DFT results

Crystal  Space group  Theory  Remark  Relative energy vs. the Fd-3m polymorph [meV atom⁻¹]
MgAl2O4 (magnesium aluminum oxide)  R3m, no. 160  WC  doubtful: it includes the strain energy of another functional's geometry  50.90
inverse spinel magnesium orthostannate  Imma, no. 74  PBEsol+D3  doubtful: it includes the strain energy of another functional's geometry  -27.67